Simulation summary

When tetragonal Ag2RhTi [I4/mmm, tetragonal] (under an applied pressure of 4.5 GPa) is calculated with PET-OMat-S (machine-learned potential) (remark: without LO-TO splitting), the highest optical phonon frequency at Γ is 233 cm⁻¹.
We ran r²SCAN on orthorhombic NaPSSe2 [Immm, orthorhombic] (remark: without LO-TO splitting) and found that its highest optical phonon frequency at Γ is 522 cm⁻¹.
When rhombohedral Pb3Si3Sn2 [R3m, rhombohedral] is calculated with SevenNet-0 (machine-learned potential) (remark: without LO-TO splitting), the highest optical phonon frequency at Γ is 475 cm⁻¹.
We ran PBEsol on tetragonal Rh3Sc2Y [P4/mmm, tetragonal] (remark: without LO-TO splitting) and found that its highest optical phonon frequency at Γ is 302 cm⁻¹.
When MgSnO3 [P21/m] (-0.8% uniaxial strain along [010]) is calculated with BEEF-vdW (remark: without LO-TO splitting), the highest optical phonon frequency at Γ is 679 cm⁻¹.
When cubic Mn3Ni [Pm-3m, cubic] is calculated with PBEsol (remark: doubtful; without LO-TO splitting), the highest optical phonon frequency at Γ is 266 cm⁻¹.
We ran PBEsol on tetragonal CaGe2MgPt [I-4m2, tetragonal] (remark: without LO-TO splitting) and found that its highest optical phonon frequency at Γ is 298 cm⁻¹.
When Heusler Co2ScSn ((001)-plane biaxial strain: +3%, cell clamped out of plane) is calculated with PET-OMat-S (machine-learned potential) (remark: without LO-TO splitting), the highest optical phonon frequency at Γ is 244 cm⁻¹.